When a Zn atom (bonded to 4 O; 2.66 Å from the defect) at interstitial H (charge -1; as H on metal; nearest metals Zn at 1.6 Å, In at 2.5 Å, Zn at 2.7 Å, Zn at 3.0 Å and In at 3.1 Å) in InGaZnO4 in a low-density amorphous state at 4.75 g/cm³ is calculated with HSE06 on r2SCAN geometries (remark: such values missed their lab check; a learned potential made the glass; usually not the lowest form at this charge; includes a lasting rearrangement of the glass), the ⁶⁷Zn NQCC (C_Q) is -20.1 MHz.

We ran LAK on r2SCAN geometries on a Zn atom (neighbours O at 1.95, 1.96 and 2.03 Å; H at 1.70 Å; nearest metal Zn at 2.68 Å; 1.7 Å from the defect) at interstitial H (charge -1; as H on metal; nearest metals Zn at 1.7 Å, In at 1.9 Å, Zn at 2.5 Å, In at 2.9 Å and Zn at 3.2 Å) in amorphous InGaZnO_x (In/Ga/Zn molar ratio 1/1/4) (remark: such values missed their lab check; a learned potential made the glass; usually not the lowest form at this charge) and found that its ⁶⁷Zn NQCC (C_Q) is 36.7 MHz and its quadrupolar asymmetry parameter η_Q is 0.27.

We ran r2SCAN with semicore states on a Zn atom (bonded to 5 O at 2.01 to 2.17 Å) in amorphous InGaZnO_x (In/Ga/Zn molar ratio 1/1/2) (undefected host, quenched structure no. 1) (remark: such values missed their lab check; a learned potential made the glass; the sign means little, as η is near 1) and found that its ⁶⁷Zn NQCC (C_Q) is -17.8 MHz.